Simulation summary

Compound, System, Functional, Backward pull on the SiF unit 9.11 fs into the trajectory [eV/Å], Backward pull on the SiF unit 19.12 fs into the trajectory [eV/Å], Backward pull on the SiF unit 31.21 fs into the trajectory [eV/Å], Backward pull on the SiF unit 46.28 fs into the trajectory [eV/Å], Backward pull on the SiF unit 62.44 fs into the trajectory [eV/Å], Backward pull on the SiF unit 83.3 fs into the trajectory [eV/Å]
pristine Si(100) in the p(2×2) buckled-dimer reconstruction after an uptake of 5.1 F atoms nm⁻², "recoil ejection of SiF from the surface, kick along the outward normal to the group SiF as a whole, which has 3 Si-Si bonds to the surface and whose Si lies 1.51 Å below the highest atom, 1.18 nm² cell at 0 K, one trajectory after a recoil of 8.243 eV", r2SCAN molecular dynamics, 3.47, 4.54, 2.25, 1.17, 1.18, 1.04